Calculated properties

formula	symmetry	case	method	energy relative to the R3m order with 33% unlike pairs [meV/atom]
NaScSTe	P2/m	ordered Pm structure with 67% unlike-atom pairs	PET-OMAD-S (machine-learned potential)	191.9
Al₂SeS	R3m	ordered R3m structure with 17% unlike-atom pairs	PBE+D3(BJ)	-0.025